Simulation summary

Hf2WC3(10-1) slab (C2/m, No. 12) by r2SCAN -> surface energy 1.64 J m-2